First-principles data

DFT-r2SCAN predicts that Ti12Sn3Sb (space group Pmmm) has a n(Sb 5s) per atom summed over filled states of 1.5, an E_F-referenced center of mass of the occupied Sb 5s partial DOS of -10.72 eV, a n(Sb 5p) per atom summed over filled states of 3.8 and an E_F-referenced center of mass of the occupied Sb 5p partial DOS of -4.12 eV.